Simulation summary

- rhombohedral BiAlO3 [R3c]: r²SCAN+rVV10 magnetic moment 0.00 μB per atom